{"formula": "aqueous-phase Si–O bond scission in the SiO2 model cluster Si(OH)3-OSi(OH)3 by H2O with the assistance of H2PO4⁻", "case": "3 extra explicit H2O, [etchant] = 1 M, associative alternative to the lowest pathway found", "xc": "LC-ωPBE-D3(BJ)/SMD//B3LYP-D4", "remark": "this method missed its lab check", "ΔG‡(25 °C, largest rise from reactants or any earlier minimum) [kJ mol⁻¹]": 64.6}